According to DFT (r2SCAN), orthorhombic SrLaN3 (#63) has a largest atomic moment of 0.26 μB, a magnetisation of 0.00 T and a lead of parallel spins over the best other order of -49 meV per magnetic atom. At the DFT (r2SCAN) level, LaCuO3 (R-3c) shows a largest atomic moment of 0.71 μB, a magnetisation of 0.00 T and a lead of parallel spins over the best other order of -90 meV per magnetic atom. According to DFT (r2SCAN), tetragonal Ni7Zn4Te2 (#99) (remark: the magnetic order is undecided) has a largest atomic moment of 0.19 μB, a magnetisation of 0.00 T, a size of the spin polarisation at Fermi level of 0.00 % and a lead of parallel spins over the best other order of 0.0 meV per magnetic atom. At the DFT (r2SCAN) level, tetragonal Na2La2V2SiO10 (#139) shows a largest atomic moment of 0.67 μB, a magnetisation of 0.00 T and a lead of parallel spins over the best other order of -63.9 meV per magnetic atom. According to DFT (r2SCAN), rhombohedral Ca2Co17 (#166) has a largest atomic moment of 2.00 μB, a magnetisation of 1.46 T, a size of the spin polarisation at Fermi level of 63 % and a lead of parallel spins over the best other order of 95 meV per magnetic atom. According to r2SCAN+rVV10, triclinic GdGe16PTe30 (#1) (remark: the magnetic order is undecided) has a largest atomic moment of 7.04 μB, a magnetisation of 0.05 T and a lead of parallel spins over the best other order of 0.0 meV per magnetic atom. At the DFT (r2SCAN) level, monoclinic Fe5Pd3 (#12) shows a largest atomic moment of 3.12 μB, a magnetisation of 1.73 T, a size of the spin polarisation at Fermi level of 58 % and a lead of parallel spins over the best other order of 29 meV per magnetic atom. At the DFT (r2SCAN) level, Cr4AlB4 (Immm) shows a largest atomic moment of 0.63 μB, a magnetisation of 0.00 T, a size of the spin polarisation at Fermi level of 0.00 % and a lead of parallel spins over the best other order of -5 meV per magnetic atom. According to DFT (r2SCAN), rhombohedral Sc15Pd4Al5 (#160) (remark: the magnetic order is undecided) has a largest atomic moment of 0.10 μB, a magnetisation of 0.02 T, a size of the spin polarisation at Fermi level of 11 % and a lead of parallel spins over the best other order of 1 meV per magnetic atom. At the DFT (r2SCAN) level, orthorhombic Cs2NaGdHF5 (#38) (remark: the magnetic order is undecided) shows a largest atomic moment of 6.83 μB, a magnetisation of 0.43 T and a lead of parallel spins over the best other order of 0.0 meV per magnetic atom. According to DFT (r2SCAN), tetragonal NiFe4Te4 (#87) has a largest atomic moment of 3.01 μB, a magnetisation of 0.00 T, a size of the spin polarisation at Fermi level of 0.00 % and a lead of parallel spins over the best other order of -88 meV per magnetic atom. At the r2SCAN+U level, orthorhombic copper dioxide (#61) shows a largest atomic moment of 0.63 μB, a magnetisation of 0.00 T and a lead of parallel spins over the best other order of -38 meV per magnetic atom.